{"formula": "HF-adsorbed hydroxylated β-Ga2O3(010) (1.5 HF/nm² on a surface with 5.8 terminal and 5.8 bridging OH/nm²)", "case": "1.37 nm² cell", "xc": "r2SCAN+rVV10", "remark": "from a provisional projection", "mean F-Ga ICOHP (added F bonded to 1 Ga) [eV]": -5.74, "mean F-Ga bond order ICOBI (added F bonded to 1 Ga)": 0.48}